{"compound": "dissociation of adsorbed SiH₃CH₃ into adsorbed CH₃ and SiH₃ on Si-terminated NbSi₂(101̄2) with 5.2 preadsorbed I atoms per nm²", "system": "in-plane cell area 1.53 nm²", "method": "harmonic transition-state theory on r2SCAN+rVV10//rev-vdW-DF2", "remark": "the same calculation in rev-vdW-DF2 missed its lab check on clean surfaces' barriers; the surface itself rearranges; the layer rearranges into a higher form than its reference, and a lower one may exist; a lower path, on which other bonds change too, may exist", "log10 of the reaction probability per collision from the gas (300 °C, if the layer doesn't block it)": -17.9}